Computed values

Co4Pd4PtRu4 (I4/m) by r2SCAN (remark: doubtful) -> average volume per atom 14 Å^3/atom
In3Al3P4As2 (P3m1) by HSE06 -> average volume per atom 24 Å^3/atom
Au2CdTe2 (P21/m) by PBEsol -> average volume per atom 24 Å^3/atom
RhPd8 (I4/mmm), +1.5% biaxial strain in the (001) plane by GFN1-xTB (tight binding) -> average volume per atom 16 Å^3/atom
LaRuGe (P4/nmm) by HSE06 -> average volume per atom 22 Å^3/atom
Hf₂TaTiO₈ (C222) by PBEsol -> average volume per atom 13 Å^3/atom
RuZrVN₂ (R3m) by PET-OMat-S (machine-learned potential) -> average volume per atom 12 Å^3/atom
GdMnRuGa₂ (I4̄m2) by PBEsol -> average volume per atom 17 Å^3/atom
YSc2SnC (P4/mmm) by r2SCAN-L -> average volume per atom 20 Å^3/atom
C₄H₁₂F₄O₂Se₂Sn₂ (P1̄), [100] axis strained uniaxially by +1.2% by rVV10 -> average volume per atom 12 Å^3/atom
CuCo₂GaTe₄ (I4̄2m) by MACE-MPA-0 (machine-learned potential) (remark: not the ground state) -> average volume per atom 26 Å^3/atom
MgInAlTe₄ (I4̄) by rVV10 -> average volume per atom 35 Å^3/atom
Sr₂BiSbO₂S₃ (P1) by HSE06 -> average volume per atom 22 Å^3/atom
TiWS₂Se₂ (P3̄m1) by r2SCAN+D3(BJ)-ATM -> average volume per atom 20 Å^3/atom
PtPd₅As (P4/mmm), ε_biax = +1.5% in the (001) plane by TM -> average volume per atom 16 Å^3/atom
Na₂AlH₅ (P4/mmm), ε_biax = +3.6% in the (110) plane by HSE06 -> average volume per atom 13 Å^3/atom